With DFT (PBEsol), we obtain for NbWMo2Ru2Al2 [P-4m2] a lattice parameter a of 4.370 Å and a lattice constant c of 6.199 Å.
Calculations on a neutral copper interstitial in α-quartz silicon(IV) oxide [#154] (27-atom cell) with RPBE yield a net spin magnetization integrated over the cell of 1 Bohr magnetons and a largest atomic spin magnetic moment of 0.190 Bohr magnetons.
Calculations on a (10-10) film of palladium (Pd) (about 9 Å thick, with Co for the outermost Pd) with DFT-LDA yield a net spin moment of 1.09 Bohr magnetons per atom.
Calculations on a neutral antimony-on-indium antisite defect (site 1 of 6) in As1 In6 P4 Sb1 [#6] (24-atom cell) with DFT (PBEsol) yield a mean outward relaxation of the nearest neighbours around the defect of 0.090 Å and a largest atomic shift in the host crystal of 0.120 Å.
Calculations on the (100) surface of titanium monosilicide (TiSi) [#65] (9.1 Å film) with LDA (VWN) yield a D(E) averaged from about 0.2 eV below to about 0.2 eV above EF of 0.843 states/eV per atom.
Calculations on the (010) surface of Ag2 Au3 In3 Pd4 [#44] (12.6 Å film) with r2SCAN meta-GGA yield an E_vac − EF of 4.40 eV.
Calculations on Co1 Fe2 Mn1 [#99] with DFT (PBEsol) yield an enthalpy of formation of 0.03 eV per atom.
With DFT (PBEsol), we obtain for an antimony-on-phosphorus substitution in As3 Ga4 P1 [#215] (1 in 4) a lattice parameter a of 5.645 Å, a mean dopant–neighbour distance over the 4 closest atoms of 2.598 Å and a relative change in volume per atom of 2.145 %.
Calculations on the (010) surface of Au1 Cu1 Sn8 [#21] (6.1 Å film) with DFT (PBE) yield a calculated band gap Eg of 0.00 eV.
Calculations on GaAl4As4Sb [R3m] with PET-MAD-S 1.6 (machine-learned potential) yield an average volume per atom of 24.1 Å3/atom.
With DFT (PBEsol), we obtain for the (001) surface of beta-FeP4 [C2/c] (8.2 Å film) (remark: doubtful) an E_vac − EF of 5.22 eV.
With DFT (PBE), we obtain for HfSiC2 [P3m1] a CBM effective mass of 0.86 m₀.
With DFT (PBE), we obtain for Ga1 In3 N4 [#8] an enthalpy of formation of 0.02 eV per atom.
Calculations on a neutral zinc-site vacancy in B2 ZnAu (32-atom cell) with r2SCAN meta-GGA yield a D(E) averaged from about 0.4 eV below to about 0.4 eV above EF of 0.236 states/eV per atom.
Calculations on a cobalt-on-platinum substitution in half-Heusler TiPtGe (1 in 8) with PET-OMat-S+D3(BJ) (machine-learned potential) yield an energy of substitution of 0.60 eV.
Calculations on a sheet of As1 Cd2 P1 Se6 [#146] (4 layers) with DFT-LDA yield a calculated band gap Eg of 0.67 eV.